Simulation summary

Compound, System, Method, Remark, Result
amorphous gallium-zinc oxide (5:1 Ga:Zn), "Ga atom (neighbours O at 1.83, 1.84 and 1.91 Å; H at 1.55 Å; nearest metal Ga at 2.98 Å; 1.55 Å from the defect) at interstitial H (charge -1; as H on metal; nearest metals Ga at 1.6 Å, Zn at 2.2 Å, Zn at 2.8 Å, Ga at 2.9 Å and Ga at 3.0 Å)", HSE06 ΔSCF on r²SCAN geometries, "not checked against measurements; a learned potential made the glass; usually not the lowest form at this charge; without the cell's charged background, about 0.2 eV higher per unit of positive charge", ΔBE(Ga 2p) relative to the Ga mean in the defect-free film -0.07 eV
SiO2 on GaN(1-100), Ga atom (bonded to 1 O at 1.87 Å and 3 N at 1.92 to 2.07 Å; 2.7 Å from the defect's centre; 1.6 Å into the GaN from the interface) at an N vacancy with added 2 H (charge +1; 0.3 Å into the amorphous SiO2 from the interface) in a stack, PBEsol ΔSCF on HSE06 geometries, atoms' shifts narrowly missed their lab check; one small model of the interface; atoms move off their sites; a lower structure may be missing, "ΔE_B(Ga 2p) with respect to the mean E_B inside the GaN without the defect 0.90 eV; initial-state Ga 2p CLS vs. the mean line of the defect-free GaN interior 0.68 eV; Ga 2p core-level shift due to final-state screening, measured from the interior average of the GaN with the defect absent 0.22 eV"
amorphous-phase Ga2O3, "Ga atom (neighbours O at 1.86, 1.96, 1.98 and 2.14 Å; H at 1.62 Å; nearest metal Ga at 3.07 Å; 1.62 Å from the defect) at interstitial H (charge -1; as H on metal; nearest metals Ga at 1.6 Å, Ga at 1.9 Å, Ga at 2.9 Å, Ga at 3.0 Å and Ga at 3.4 Å)", LAK ΔSCF on r²SCAN geometries, "not checked against measurements; a learned potential made the glass; usually not the lowest form at this charge; includes a lasting rearrangement of the glass; without the cell's charged background, about 0.2 eV higher per unit of positive charge", ΔBE(Ga 2p) relative to the Ga mean in the defect-free film -0.32 eV
GaN, "Ir interstitial, charge +3, atom: Ga with 4 N at 1.81 to 2.10 Å and 1 Ir at 2.33 Å, 2.3 Å from the defect", PBEsol ΔSCF on r²SCAN geometries, "such values missed their lab check, which had only other elements", Ga 2p core-level shift relative to the perfect crystal 1.90 eV